Simulation summary

[DFT (PBEsol)] GaBNSb in P3m1, [11-20], [1-100] shear strain component = +3.6%: electronic DOS in a window of about ±0.2 eV centered on the Fermi energy = 0.145 states/eV per atom, elastic strain energy = 4.536 meV per atom, shear stress τ = 2.500 GPa